amorphous In-Ga-Zn oxide (In:Ga:Zn = 1:3:6), O atom (bonded to 1 In and 3 Zn; 3.52 Å from the defect) at interstitial H (charge +1; as a hydroxyl; nearest metals Ga at 2.4 Å, Zn at 2.4 Å, Ga at 2.6 Å, In at 2.9 Å and Ga at 3.1 Å) by r2SCAN meta-GGA (remark: such values missed their lab check; a learned potential made the glass) → C_Q(¹⁷O) 1.55 MHz, EFG asymmetry parameter η 0.34
methylated a-SiO2 (SiOCH model) with 2.8 Si-CH3 and 1.4 OH per nm², reaction C2H3O2* + NH3 → AcOH + NH2* at a full inhibitor layer of acetic acid (bound by AcOH + OH* → C2H3O2* + H2O; 0.7 per nm²), supercell area 1.45 nm², p_gas = 10 Pa by transition-state theory on rev-vdW-DF2//r2SCAN+rVV10 (remark: r2SCAN+rVV10 missed its lab check on layers' densities and losses; one patch of a glass that a learned potential made; the slab may have a lower form) → log10 of the net rate per site in s⁻¹ at 150 °C, ignoring competing reactions -3.1, log10 of the net rate per site in s⁻¹ at 250 °C, ignoring competing reactions -2.5, log10 of the net rate per site in s⁻¹ at 350 °C, ignoring competing reactions -2.0, log10 of the net rate per site in s⁻¹ at 450 °C, ignoring competing reactions -1.7
Pt_4 cluster supported on a WS2 monolayer, lowest total energy among the structures sampled, no cluster-surface reaction by rev-vdW-DF2 (remark: the same calculation in r2SCAN+rVV10 missed its lab check) → average adatom–adatom binding energy per atom of the cluster, isolated-adatom reference (positive = attractive) 1.07 eV, binding energy of one atom to the rest of the adsorbed cluster, relative to an isolated adatom (positive if bound) 2.01 eV, energy per atom relative to the bulk metal 2.04 eV, dissociation energy into adsorbed 2-atom and 2-atom clusters 3.26 eV
V_O defect in the interface region of a-HfO2 on a-In2O3, 5.4 Å into the amorphous HfO2 from interface 1, total charge 0, reaction: the O vacancy + H2 → 2 H on its cations by r2SCAN meta-GGA (remark: one path at one site in one model; may include a change elsewhere in the stack; not checked against measurements) → E_FS relative to neutral site + H2(g) -1.25 eV
monoclinic HfO2, interstitial hydrogen atom neighboring an interstitial hydrogen atom (H_i–H_i), charge -1, spin 1/2, about Ci symmetry, nucleus: Hf with 7 O at 2.05 to 2.25 Å, 4.62 Å from the atom with the most spin, mean of 2 alike by DD-PBE0 on HSE06 geometries (remark: hardly checked against measurements for such a metal; this charge is never the stable one; the orbital term is left out, and may be large; the isotropic part lacks core polarization) → Hf-177 isotropic HFCC 9.67 MHz, ¹⁷⁷Hf anisotropic hyperfine parameter b (A∥ = a + 2b) -0.28 MHz
the gas-phase dissociative ionization e⁻ + Mo(NtBu)2Cl2 → Mo(NtBu)2Cl + Cl⁺ + 2 e⁻ by ωB97M-V//ωB97X-D3(BJ) (remark: not checked against measurements) → 0 K thermochemical threshold energy 17.10 eV
free-standing ZrO2 slab (parent phase: polar orthorhombic Pca21, orientation: (100), cation layers: 6), polar axis [001], 2 added O (peroxo) per side per 26 Å² cell by r2SCAN+rVV10 (remark: not checked against measurements) → mean surface M–(μ_3-O) bond distance 2.10 Å, mean Bader charge q_B of μ_3-O at the surface -1.32 e, mean surface M–(μ_4-O) bond distance 2.23 Å, mean Bader charge q_B of μ_4-O at the surface -1.36 e, mean bond length of peroxide O bound to 1 cation (at the surface) 2.02 Å, mean Bader charge of peroxide O bound to 1 cation (at the surface) -0.48 e
the hcp Ru(0001) / 2 atomic planes of hcp Ti(0001) / hcp Ru(0001) junction, listed from the bottom up, matched at 16:13:16 surface cells, strained by up to 1.5%, each crystal's close-packed rows turned from the last one's by 14° then 14° by LAK + Landauer transport (remark: the same calculation in r2SCAN missed its lab check on sharp joins of pure metals; an idealized interface; a layer is distorted or partly rebuilt) → AR 1.12 fΩ m², average electron reflection coefficient 65.4 %, area-normalized Landauer conductance 0.5837 ×10¹⁵ S/m²
model native oxide of W: a-WO3, 4.1 OH nm⁻², reaction Hf(OiPr)4 → Hf(OiPr)3* + OiPr* (Hf(OiPr)4 = tetraisopropoxohafnium), supercell area 1.46 nm², p_gas = 10 Pa by transition-state theory on ωB97M-V//r2SCAN+rVV10 (remark: r2SCAN+rVV10 missed its lab check on sticking probabilities; one patch of a glass that a learned potential made; the product can fall back, so it assumes a further step that takes 1 s; with estimated vibrations) → log10 of the net rate per site in s⁻¹ at 150 °C, ignoring competing reactions -11.5, log10 of the net rate per site in s⁻¹ at 250 °C, ignoring competing reactions -9.3, log10 of the net rate per site in s⁻¹ at 350 °C, ignoring competing reactions -8.3, log10 of the net rate per site in s⁻¹ at 450 °C, ignoring competing reactions -9.6
aqueous half-reaction [Cu(C7H5O2)(H2O)5]⁺ + e⁻ ⇌ [Cu(C7H5O2)(H2O)] + 4 H2O, ligand, in any protonation state: benzoate by ωB97M-V/SMD//B3LYP-D4 with 12 explicit outer waters (remark: the method's mean absolute error on like measurements is 0.19 V) → standard potential E° vs. SHE -0.08 V
tetragonal (P42/nmc) Hf0.5Zr0.5O2:Gd,F with Gd at a cation-site fraction of 3.12% and F at an anion-site fraction of 1.56%, fully relaxed, single Zr16Hf15GdO63F SQS by r2SCAN+rVV10 → effective coordination number of O 3.3, mean bond length of oxygen atoms 2.149 Å, effective coordination number of F 3.3, mean bond length of fluorine atoms 2.266 Å
β-Si3N4(0001) with 6.0 NH2 and 6.0 NH per nm², reaction N-SiH(NMe2)2* + N2H4 → N-SiH(NMe2)(NHNH2)* + HNMe2 (co-reactant's ligand exchange; following N-H* + SiH(NMe2)3 → N-SiH(NMe2)2* + HNMe2; the grafted Si is bonded to one NH of the surface), 1.50 nm² cell by transition-state theory on rev-vdW-DF2//r2SCAN+rVV10 (remark: r2SCAN+rVV10 missed its lab check on barriers; a higher saddle may lie on the way) → log10 k (s⁻¹) for barrier crossing from the adsorbed state, 300 °C -0.5, log10 k (s⁻¹) for barrier crossing from the adsorbed state, 400 °C 1.3